| formula | case | theory | remark | harmonic wavenumber [cm-1] |
|---|---|---|---|---|
| clean (2 × 1) Si(001) surface | gain peak (mostly the antisymmetric P-H stretch of PH2 bonded to Ge) in the infrared difference spectrum (after less before, reacting groups only, field normal to the surface, 20 cm-1 line width) of the step PH3(g) → PH2* + H* (at the two atoms of one dimer (bare Ge and bare Ge)), in-plane cell area of 2.4 nm² | r²SCAN+rVV10 | the product may have lower forms | 2359 |